## hexagonal Si3N4(0001)/NiSi2(111) interface
r2SCAN+rVV10 results
remark: this method missed its lab check
electronic permittivity of the film along the normal: 4.10

## t-ZrO2(101)/NiAl(111) interface
r2SCAN+rVV10 results
remark: this method missed its lab check
electronic permittivity of the film along the normal: 5.12

## LaYO3(100)/Ni(110) interface
r2SCAN+rVV10 results
remark: this method missed its lab check
electronic permittivity of the film along the normal: 4.32

## Fm-3m ZrO2(110), distorted by relaxation, on P42/mnm MoO2(100)
r2SCAN+rVV10 results
remark: this method missed its lab check
electronic permittivity of the film along the normal: 5.30

## R-3c LaAlO3(11-20), distorted by relaxation, on Pm-3m RuAl(110)
r2SCAN+rVV10 results
remark: this method missed its lab check
electronic permittivity of the film along the normal: 4.41

## t-HfO2(100) (distorted by relaxation)/RuO2(100) interface
r2SCAN+rVV10 results
remark: this method missed its lab check
electronic permittivity of the film along the normal: 4.88

## cubic HfO2(110) (distorted by relaxation)/Au(110) interface
r2SCAN+rVV10 results
remark: this method missed its lab check
electronic permittivity of the film along the normal: 4.94

## MgO(100)/cubic TaN(100) interface, which rearranged
r2SCAN+rVV10 results
remark: this method missed its lab check
electronic permittivity of the film along the normal: 3.02

## HfO2(010) [Pbca]/body-centered cubic W(100) interface
r2SCAN+rVV10 results
remark: this method missed its lab check
electronic permittivity of the film along the normal: 4.88

## monoclinic HfZrO4(001)/TiC(100) interface
r2SCAN+rVV10 results
remark: this method missed its lab check
electronic permittivity of the film along the normal: 4.79

## MgO(100)/TiN(100) interface
r2SCAN+rVV10 results
remark: this method missed its lab check
electronic permittivity of the film along the normal: 3.02

## LaOBr(001)/Ta(110) interface
r2SCAN+rVV10 results
remark: this method missed its lab check
electronic permittivity of the film along the normal: 4.27